formula, system, functional, remark, activation energy of the vacancy hop relative to W's own (barrier difference less binding) [eV]
lithium in place of an tungsten atom in amorphous Ni55W45, mean value over the sites sampled, PBEsol on r2SCAN geometries, the same calculation in r2SCAN missed its lab check; a learned potential made the glass; only 1 site gave a value; sites were chosen for an easy hop of the host's atom, -0.75
Bi on W's site in amorphous W50Si20N30, mean over sites, PBEsol on r2SCAN geometries, not checked against measurements; a learned potential made the glass; other atoms move most in some hops; some hops differ from the host atom's; only 1 site gave a value; sites were chosen for an easy hop of the host's atom, -2.95
gold in place of an tungsten atom in amorphous W36Si14N50, mean value over the sites sampled, r²SCAN, not checked against measurements; a learned potential made the glass; some hops differ from the host atom's; only 1 site gave a value; sites were chosen for an easy hop of the host's atom, -0.72